Formula; Symmetry; System; Theory; Remark; Result
GaAlSb2; P-4m2; Sc on Ga's site, an ordered alloy; DFT-HSE06; -; only stable charge 0.00 e
a-In–Ga–Zn–O with cation ratio In:Ga:Zn = 1:3:6; -; "Ga atom (with a share of the trapped electrons; neighbours O at 1.89, 1.90 and 2.04 Å; nearest metal Zn at 2.61 Å; 1.52 Å from the defect) at an O vacancy (charge 0; the missing O was bonded to 2 Ga and 2 Zn; nearest metals Ga at 1.5 Å, Zn at 1.6 Å, Zn at 2.3 Å, Ga at 2.7 Å and Ga at 3.5 Å)"; HSE06 on r²SCAN geometries; "such values missed their lab check; a learned potential made the glass"; "quadrupole coupling C_Q of ⁷¹Ga 24.0 MHz; field-gradient asymmetry η 0.68"
InP(001)-2×4 mixed-dimer surface, clean; -; "reaction GeH4(g) → GeH3* + H* (dissociative adsorption; GeH3 goes to the In atom and H to the P atom) at the two atoms of one dimer (bare In and bare P), A_cell = 2.77 nm²"; transition-state theory on RPBE//r²SCAN+rVV10; r2SCAN+rVV10 missed its lab check on barriers; "log10 of the rate of crossing the barrier in s⁻¹ (from the gas at 1 Torr, per free site, 400 °C) -3.0; log10 of the rate of crossing the barrier in s⁻¹ (from the gas at 1 Torr, per free site, 550 °C) -1.6; log10 of the rate of crossing the barrier in s⁻¹ (from the gas at 1 Torr, per free site, 700 °C) -0.7"
WCl on Si-terminated tetragonal WSi2(112) with 12.1 preadsorbed Si atoms/nm²; -; slab cell with a surface area of 1.24 nm²; rev-vdW-DF2; this method missed its lab check on clean surfaces; "formation energy (against W(s), HCl(g) and H2(g)) -0.85 eV; change in adsorption energy from the clean surface (positive if weaker) 0.20 eV"
hydroxylated wurtzite ZnO(0001) bearing 5.6 bridging OH groups per nm²; -; reaction O-H* + SiCl4 → O-SiCl3* + HCl (first ligand exchange), A_cell = 1.08 nm²; rev-vdW-DF2//r²SCAN+rVV10; "not checked against measurements; the polar slab has an unscreened field"; "adsorption energy before reaction (negative if bound) -1.62 eV; reaction energy (from the separated reactants to the separated products, at the best site found) -1.11 eV"
Si; -; Au_Si–Cr_i complex, charge +1, spin 1, about C3v symmetry, nucleus: Si with 4 Si at 2.34 to 2.41 Å and 1 Cr at 2.50 Å, 2.5 Å from the atom with the most spin, mean of 3 alike; PBEsol on HSE06 geometries; may be spin-contaminated; net spin on the atom (in its Voronoi cell) 0.059 electrons
non-crystalline In-Zn oxide of metal composition In:Zn = 5:1; -; "In atom (bonded to 5 O; to 6 O without the defect; 2.29 Å from the defect) at an O vacancy (charge +2; the missing O was bonded to 3 In; nearest metals In at 2.3 Å, In at 2.4 Å, In at 2.4 Å, In at 3.2 Å and In at 3.5 Å)"; DFT-r2SCAN; "such values missed their lab check, which had only other elements; a learned potential made the glass"; "quadrupole coupling C_Q of ¹¹⁵In 306 MHz; field-gradient asymmetry η 0.42"
epitaxial Al0.25Ga0.75N on GaN(0001) with no misfit strain relaxation; -; "Al atom (bonded to 3 N at 1.87 to 1.91 Å; 1.9 Å from the defect's centre; 1.0 Å into the Al0.25Ga0.75N from the interface at the N face (000-1) of GaN) at an N vacancy (charge 0; spin moment 1 μB; 1.6 Å into the Al0.25Ga0.75N from the interface at the N face (000-1) of GaN) in a stack"; PBEsol ΔSCF on HSE06 geometries; "atoms' shifts narrowly missed their lab check; one small model of the interface; the alloy is an ordered stand-in; the frozen core made Al's shifts 12% off in test molecules"; initial-state part of the Al 2p shift (relative to the same atom without the defect) 0.65 eV
wurtzite GaN; P63mc; Li on Ga's site next to P on N's site, charge -1, spin 1/2, about C3v symmetry, nucleus: Li with 3 N at 1.95 to 1.96 Å, 1 P at 2.37 Å and 3 Ga at 2.69 Å, part of the defect, 2.37 Å from the atom with the most spin; DFT-HSE06; -; "principal ⁷Li hyperfine value (smallest in size) -0.11 MHz; principal ⁷Li hyperfine value (middle in size) -7.20 MHz; principal ⁷Li hyperfine value (largest in size) -7.20 MHz"
gaseous SiFBrI; -; name: bromofluoroiodosilyl radical; binary-encounter-Bethe (BEB) theory on G0W0 levels//ωB97X-D3(BJ); not checked against measurements; "electron-impact ionization rate coefficient (Maxwellian electrons, kT = 2 eV) 4.9e-16 m³/s; electron-impact ionization rate coefficient (Maxwellian electrons, kT = 3 eV) 3.8e-15 m³/s; electron-impact ionization rate coefficient (Maxwellian electrons, kT = 5 eV) 2.3e-14 m³/s; electron-impact ionization rate coefficient (Maxwellian electrons, kT = 10 eV) 1.1e-13 m³/s"
otherwise clean Si0.5Ge0.5(001)-2×1, strained to the lattice of Si (−2.0%); -; "reaction SiH2Cl* → SiH2* + Cl* (decomposition of an adsorbed fragment; the group's Cl moves to a surface Si atom that is three or more bonds from its site, and its Si atom bonds to a surface Si atom that is two bonds from its site) at the two atoms of one dimer (Si-SiH2Cl and Si-Cl), 2.36 nm² cell"; rev-vdW-DF2//r²SCAN+rVV10; "r2SCAN+rVV10 missed its lab check on barriers; a state with two lone dangling bonds may have a lower, spin-polarized form; one random arrangement of the alloy; the reference surface relaxed to a lower form"; "activation barrier 0.55 eV; reverse barrier 0.84 eV"
the first transition state in the aqueous cleavage of the Ge-Ge bond of Ge(GeH3)(OH)2-GeH3 (a cluster model of germanium) by HF; -; "2 further explicit waters, etchant at 1 mol/L, direct path with no adduct; at this point: Ge-F forms, Ge-Ge breaks and 2 H transfers"; B3LYP-D4/C-PCM; -; "Ge-Ge distance (bond to the leaving group) 3.768 Å; magnitude of the imaginary frequency 42 cm-1; Ge-F distance (forming bond) 1.801 Å; angle between the forming bond and the bond to the leaving group 159 degrees"
single tin adatom at an A-type step, with its square microfacet, on Hf(0001); -; -; transition-state theory on r²SCAN+rVV10 with PBEsol's prefactor; "this method missed its lab check on barriers; the slab's magnetism may be an artefact"; "rate per path of descending the step by a hop (25 °C) 4.5e-08 s⁻¹; rate per path of descending the step by a hop (100 °C) 0.00039 s⁻¹; rate per path of descending the step by a hop (250 °C) 12 s⁻¹; rate per path of descending the step by a hop (400 °C) 3600 s⁻¹"
MgZnO2 (Pmc21) with Mo on 6.25% of the Zn sites (1.3×10²¹ cm⁻³); -; ordered alloy, periodic array of neutral dopants, at the undoped r2SCAN lattice, site symmetry 1, no spin-orbit coupling; HSE06 on r²SCAN geometries; "not checked against measurements; another form is close in energy, and other methods may prefer it"; "calculated mean energy of the lowest majority-spin impurity band in the gap (above the valence band edge) 2.22 eV; calculated bottom of the lowest majority-spin impurity band in the gap (above the valence band edge) 2.13 eV; calculated top of the lowest majority-spin impurity band in the gap (above the valence band edge) 2.31 eV; filling of the lowest majority-spin impurity band in the gap 100 %; share on Mo of the lowest majority-spin impurity band in the gap 80 %; share on Mo's neighbors of the lowest majority-spin impurity band in the gap 15 %"
cubic In2O3; -; Mo_In–O_i complex, charge 0, C1 symmetry, local vibrational mode: the 3rd highest of 6, mostly of atoms other than the defect's O; DFT-r2SCAN; its lab check passed, but had no case like this; "harmonic wavenumber 683 cm-1; harmonic wavenumber (¹⁸O in place of ¹⁶O at the defect's O) 680 cm-1"
monoclinic HfO2; P2_1/c; Zr_Hf–N_i complex, charge +2, spin 1/2, about C1 symmetry, nucleus: O with 1 N at 1.35 Å and 3 Hf at 2.21 to 2.43 Å, 1.35 Å from the atom with the most spin; DFT-HSE06; -; net p spin on the atom (in its PAW sphere) 0.103 electrons